Calculated properties

Task: estimate the DFT (PBEsol) result for H_O (site 1 of 2) in SnMn₂MgO₆ (space group R3, #146) (substitution level 1/24).
Answer: M_tot per cell 33 μB and largest on-site spin moment 3.797 μB

Q: What does DFT (PBEsol) give for Cu_Ni in rutile-type NiF₂ (substitution level 1/8)?
A: The M_tot per cell is 1 μB and the largest on-site spin moment is 1.607 μB.

Task: estimate the hybrid DFT (HSE06) result for V_O[0] (site 1 of 5) in TiHf₃Ba₄O₁₂ (space group Amm2, #38) (supercell of 40 atoms) (remark: doubtful).
Answer: M_tot per cell 0.000 μB

Task: estimate the vdW-DF-cx result for Mg_Al in AlAgSSe (space group I2₁2₁2₁, #24) (substitution level 1/8) (remark: doubtful).
Answer: M_tot per cell 0.379 μB and largest on-site spin moment 0.072 μB

Task: estimate the r2SCAN+D4 result for V_O[0] (site 2 of 2) in alpha-CuP₂O₄H₄ (supercell of 44 atoms).
Answer: M_tot per cell 4 μB and largest on-site spin moment 0.730 μB

Task: estimate the DFT (r2SCAN) result for Na₆P₂SbSe₇ (space group Cm, #8) (middle one of the dopant pairs).
Answer: M_tot per cell 2 μB, largest on-site spin moment 0.296 μB and pair interaction energy (negative = attractive) -0.312 eV

Task: estimate the DFT (PBEsol) result for Ti_Mo in tetragonal MoBaO₄ (substitution level 1/4).
Answer: M_tot per cell 2 μB and largest on-site spin moment 0.417 μB

Task: estimate the TASK result for N_S (site 2 of 3) in CeKSiS₄ (space group P2₁/m, #11) (12.5% N substitution).
Answer: M_tot per cell 1 μB and largest on-site spin moment 0.751 μB

Task: estimate the DFT (LDA) result for W_Zn in ilmenite SnZnO₃ (substitution level 1/8).
Answer: M_tot per cell 1.927 μB and largest on-site spin moment 1.244 μB

Task: estimate the hybrid DFT (HSE06) result for V_O[0] in IrScBaO₆ (space group P312, #149) (supercell of 27 atoms) (remark: doubtful).
Answer: M_tot per cell 4 μB and largest on-site spin moment 1.687 μB

Task: estimate the r2SCAN+rVV10 result for Sb substituting for Si in reidite (ZrSiO4) (space group I41/a) (1 in 8).
Answer: M_tot per cell 1 μB and largest on-site spin moment 0.179 μB

Q: What does r2SCAN+rVV10 give for W_V in VKCl₆ (space group F-43m, #216) (substitution level 1/4)?
A: The M_tot per cell is 1 μB and the largest on-site spin moment is 0.334 μB.

Q: What does DFT (PBEsol) give for Ti substituting for Ga in In3GaP3As (space group Amm2) (1 in 4) (remark: doubtful: the moment doesn't fit the electron count, so bands are partly filled on this k-mesh)?
A: The M_tot per cell is 0.889 μB and the largest on-site spin moment is 0.626 μB.

Q: What does DFT (r2SCAN) give for V_Zn[0] (site 3 of 3) in ZnO (space group R3m, #160) (supercell of 24 atoms)?
A: The M_tot per cell is 1.999 μB and the largest on-site spin moment is 0.379 μB.

Q: What does DFT (PBEsol) give for Pb substituting for Sc in zircon-type ScVO4 (space group I41/amd) (12.5% Pb)?
A: The M_tot per cell is 1 μB and the largest on-site spin moment is 0.202 μB.

Q: What does MS1 give for Cl_O in IrKCs₂O₆ (space group Fm-3m, #225) (substitution level 1/24) (remark: doubtful: the moment doesn't fit the electron count, so bands are partly filled on this k-mesh)?
A: The M_tot per cell is 0.779 μB and the largest on-site spin moment is 0.343 μB.

Q: What does LAK give for Br_Te (next to 1 Bi and 5 Sb) in a sheet of BiSb₃Se₄Te₂ (substitution level 1/4) (remark: doubtful)?
A: The M_tot per cell is 0.333 μB and the largest on-site spin moment is 0.040 μB.

Q: What does DFT (r2SCAN) give for V_I[0] (site 1 of 2) in ScNa₂KI₆ (space group R3, #146) (supercell of 30 atoms)?
A: The M_tot per cell is 1 μB and the largest on-site spin moment is 0.407 μB.

Q: What does DFT (LDA) give for V_Sr[0] (site 2 of 2) in SnTi₂Sr₃O₉ (space group P-3m1, #164) (supercell of 30 atoms) (remark: doubtful: the moment doesn't fit the electron count, so bands are partly filled on this k-mesh)?
A: The M_tot per cell is 0.782 μB and the largest on-site spin moment is 0.086 μB.

Q: What does DFT (r2SCAN) give for V_B[0] in Zn₂RbBO₃Br₂ (space group R32, #155) (supercell of 36 atoms)?
A: The M_tot per cell is 3 μB and the largest on-site spin moment is 0.889 μB.

Task: estimate the r2SCAN+rVV10 result for V_In[0] (6-fold site) in In₄ZnCdO₈ (space group C2/m, #12) (supercell of 28 atoms).
Answer: M_tot per cell 3 μB and largest on-site spin moment 0.440 μB

Task: estimate the optB88-vdW result for Rh_Mn[0] in Rh₃Mn₂Mg (space group P4/mmm, #123) (supercell of 24 atoms) (remark: doubtful).
Answer: M_tot per cell 28.36 μB

Task: estimate the DFT (r2SCAN) result for N_O (site 2 of 2) in LaSi₂TaO₈ (space group I-4, #82) (substitution level 1/32).
Answer: M_tot per cell 1 μB and largest on-site spin moment 0.536 μB

Q: What does TASK give for Pb_In (site 2 of 2) in InTlBr₃ (space group R3, #146) (substitution level 1/6) (remark: doubtful: the moment doesn't fit the electron count, so bands are partly filled on this k-mesh)?
A: The M_tot per cell is 0.778 μB and the largest on-site spin moment is 0.234 μB.

Task: estimate the LDA+U result for V substituting for Te in Na2SiTeO6 (space group R3) (1 in 4).
Answer: M_tot per cell 0.999 μB and largest on-site spin moment 0.134 μB

Task: estimate the vdW-DF result for W substituting for Te in InSiTe3 (space group P-31m) (1 in 18) (remark: doubtful: the moment doesn't fit the electron count, so bands are partly filled on this k-mesh).
Answer: M_tot per cell 0.789 μB and largest on-site spin moment 0.723 μB

Task: estimate the DFT (PBEsol) result for V_Ni[0] (next to 8 Al, 2 Co, 3 Ni and 1 Ru) in Al₆Ni₃Co₂Ru (space group Pmm2, #25) (supercell of 24 atoms) (remark: doubtful).
Answer: M_tot per cell 0.000 μB and largest on-site spin moment 0.000 μB

Task: estimate the vdW-DF2 result for Co_Ga in ZnGaInO₄ (space group R3m, #160) (substitution level 1/4).
Answer: M_tot per cell 2 μB and largest on-site spin moment 1.671 μB

Task: estimate the DFT (r2SCAN) result for Rb_Ba in RuLaBa₂O₆ (space group R-3, #148) (substitution level 1/6) (remark: not the ground state).
Answer: M_tot per cell 8 μB and largest on-site spin moment 1.724 μB

Q: What does optB88-vdW give for Sb_Se (4-fold site) in AgRbSe₃ (space group C2/c, #15) (substitution level 1/18)?
A: The M_tot per cell is 1 μB and the largest on-site spin moment is 0.242 μB.

Q: What does mTASK give for Rh_Co in CoIr₇ (space group Fm-3m, #225) (substitution level 1/4) (remark: doubtful)?
A: The M_tot per cell is 10.8 μB.

Q: What does TASK give for V_Al[0] (site 3 of 5) in Al₇GaN₈ (space group Amm2, #38) (supercell of 48 atoms) (remark: doubtful)?
A: The M_tot per cell is 1.002 μB.